Calculated properties

Crystal; Symmetry; Method; Field gradient Vzz (Y) [×10²¹ V/m²]; Field gradient's asymmetry (Y); Field gradient Vzz (Zr) [×10²¹ V/m²]; Field gradient's asymmetry (Zr); Quadrupole coupling size (Zr) [MHz]; Highest NQR line (Zr) [MHz]
YZrAg; Cmcm; r2SCAN; -4.22; 0.88; -5.66; 0.96; 24.1; 6.41